Simulation summary

Crystal; Symmetry; Functional; Result
Mo1 O6 Pb2 Zn1; No. 160; r2SCAN; "density 8.50 g/cm^3; decomposition energy ΔEd (compound minus competing phases) 89 meV per atom; atomisation energy per atom 4.65 eV per atom"
Cs1 Hg3 Rb3; No. 176; r2SCAN; "density 4.45 g/cm^3; decomposition energy ΔEd (compound minus competing phases) 16 meV per atom; atomisation energy per atom 0.82 eV per atom; DOS at the Fermi level 0.48 per eV per atom"
Ca1 Cd1 Pb2; No. 123; PBEsol; "density 8.52 g/cm^3; DOS at the Fermi level 0.53 per eV per atom"
In1 Pd2 Ti2; No. 127; r2SCAN; "density 8.30 g/cm^3; decomposition energy ΔEd (compound minus competing phases) 8 meV per atom; atomisation energy per atom 4.53 eV per atom; DOS at the Fermi level 0.79 per eV per atom"